Computed values

compound & symmetry & case & functional & remark & log10 of the vacancy concentration per host atom required to trap 50% of the F at 100 °C & log10 of the vacancy concentration per host atom required to trap 50% of the F at 400 °C & log10 of the vacancy concentration per host atom required to trap 50% of the F at 800 °C \\
\hline
RuTi & Pm-3m & F bound to the Ru vacancy & PBEsol on rescaled r²SCAN geometries & not checked against measurements & -48.5 & -27.0 & -17.0 \\
TiB$_2$ & P6/mmm & F bound to the Ti vacancy & RPBE on rescaled r²SCAN geometries & not checked against measurements & -42.9 & -24.3 & -15.8 \\
ZrC & Fm-3m & F bound to the Zr vacancy & PBEsol on rescaled r²SCAN geometries & not checked against measurements; the lone vacancy reconstructs, with host C displaced off the lattice sites & -57.0 & -31.3 & -19.4 \\